[PBEsol+SOC] intermetallic MnNi₂Al₃ (space group P4/mmm), (1 1 0)-oriented surface, 4.0 Å film: net magnetic moment μ = 0.54 μB per atom
[PBEsol0] ordered Ga₀.₅Al₀.₅As₀.₅Sb₀.₅ (space group P3m1), point defect Al_As⁰, 36-atom cell: total magnetization of the cell = 2 μB, maximum atom-resolved spin moment = 0.091 μB
[HSEsol] calcium magnesium nitride (Ca₆Mg₂N) (space group Fm3̄m), (1 1 1)-oriented surface, 11.8 Å film: calculated energy band gap = 0.00 eV
[HSE06] intermetallic MgIr₂Sn₂ (space group P3̄m1), (0001)-oriented surface, 10.8 Å film: calculated energy band gap = 0.00 eV
[AM05] intermetallic Au₂Ag (space group I4/mmm), point defect Pt_Ag, 1 in 9 (remark: doubtful: it includes the strain energy of another functional's geometry): energy of substitution = 0.01 eV
[mBEEF] NbFeNiGa (space group I-4m2), (100) surface, 5.8 Å film: vacuum work function = 4.27 eV
[r2SCAN] intermetallic Sc₅Co₂ (space group C2/c), (1 1 0)-oriented surface, 10.8 Å film: DOS near E_F (about ±0.2 eV) = 0.947 states/eV per atom
[PBEsol] yttrium hafnium antimonide (YHfSb) (space group P4/nmm) (remark: without LO-TO splitting): top zone-centre optical mode = 183 cm^-1
[optB86b-vdW] Ca2RuZn3 (space group R-3m), Zr substituting for Ca, 1 in 8: DOS near E_F (about ±0.4 eV) = 0.550 states/eV per atom
[HSE12] Ga6PAs5 (space group C2), (100) surface, 17.9 Å film: calculated energy band gap = 1.76 eV
[HSE06] Cs₂GeBr₆ (space group Fm3̄m), (1 1 1)-oriented surface, 12.3 Å film: calculated E_g^dir = 2.359 eV
[HSE06] nickel zirconium germanide (Ni₂Zr₂Ge₃) (space group Cmcm), (0 1 0)-oriented surface, 8.5 Å film: calculated energy band gap = 0.00 eV
[HSE06] Pd2Ni12Ge7 (space group P-6), neutral Ge vacancy (site 3 of 3), 42-atom cell: DOS near E_F (about ±0.4 eV) = 0.323 states/eV per atom
[PBEsol] La2Zn5Sn (space group P21/m), Ca substituting for La (15-fold site), 1 in 8: energy of substitution = 0.60 eV
[HSE12] LaAlNb2O8 (space group P2): calculated energy band gap = 5.24 eV
[PBEsol] Ca2PdAl3 (space group P63/mmc): DOS near E_F (about ±0.4 eV) = 0.422 states/eV per atom
[LDA] Ba₂CN₂Br₂ (space group C2/m), (0 1 0)-oriented surface, 11.5 Å film (remark: doubtful: it includes the strain energy of another functional's geometry): specific surface energy = 0.41 J/m^2
[PBEsol+U+SOC] UTi2O6 (space group C2/m), (010) surface, 5.6 Å film (remark: doubtful): DOS near E_F (about ±0.2 eV) = 0.286 states/eV per atom
[r2SCAN] niobium gold carbide (Nb₂AuC) (space group R3̄m), point defect Cu_Au, 1 in 7: energy of substitution = 0.84 eV
[HSE06] Ti3Te (space group Pm-3m), (111) surface, 9.4 Å film (remark: doubtful: it includes the strain energy of another functional's geometry): specific surface energy = 1.39 J/m^2
[GW (G₀W₀@r²SCAN)] magnesium dicarbide (space group P4₂/mnm), (1 0 0)-oriented surface, 7.8 Å film: calculated E_g^dir = 5.691 eV
[PET-OMat-S (machine-learned potential)] intermetallic ScPd₉Ag₂ (space group P4/mmm), point defect Cu_Ag, 1 in 8: energy of substitution = -0.05 eV
[r²SCAN+SOC] Sc3InAl2N6 (space group Pmmm), B substituting for Al, 1 in 8: calculated largest energy gap near the Fermi level = 1.273 eV, calculated HOMO-LUMO energy gap ΔE_HL = 1.273 eV
[LDA] 2H-ScCuO2 (space group P63/mmc), Cr substituting for Sc, 12.5% Cr: calculated largest energy gap near the Fermi level = 1.575 eV, calculated HOMO-LUMO energy gap ΔE_HL = 1.575 eV; vs observed: undoped ScCuO2 (phase not stated): optical gap 3.3 eV
[r2SCAN] intermetallic Ru₃Pt (space group P6₃/mmc): unit-cell parameter a = 5.449 Å, unit-cell parameter c = 4.326 Å
[PET-OMat-S (machine-learned potential)] ordered In₀.₈₇₅Ga₀.₁₂₅P₀.₈₇₅As₀.₁₂₅ (space group Pm), point defect V_In⁰ (site 5 of 7), 32-atom cell, from the pure elements: formation energy = 3.64 eV
[SevenNet-0+D3(BJ) (machine-learned potential)] strontium lead zirconium fluoride (SrPb₂Zr₃F₁₈) (space group Immm): volume = 22.3 A^3/atom
[optB86b-vdW] ordered Hg₀.₆Zn₀.₄Se (space group Cm), point defect Ag_Hg (site 2 of 3), 1 in 9 (remark: doubtful): total magnetization of the cell = 0.000 μB, maximum atom-resolved spin moment = 0.000 μB
[HSE06] Rb4KF5 (space group I4/mmm), (100) surface, 5.9 Å film: E_vac − E_CBM = 0.83 eV
[r2SCAN] magnesium hafnium titanium oxide (MgHfTiO₅) (space group Cmc2₁): m_h* (harmonic average over directions) = 1.091 m₀, enthalpy of mixing ΔH_mix from the Cmcm end members MgTi₂O₅ and MgHf₂O₅ = 10.95 meV atom⁻¹
[HSE06] intermetallic Ca₃ZnAl₃Sn₂ (space group P31m), point defect In_Sn, 1 in 12: energy of substitution = 0.44 eV
[r²SCAN+SOC] intermetallic TiTa₂Nb₅ (space group I4/mmm): DOS near E_F (about ±0.4 eV) = 1.464 states/eV per atom